Simulation summary

At the r2SCAN level, trigonal B1 Ga3 N8 Y4 (P3m1) shows a conduction-band effective mass of 0.18 m_0.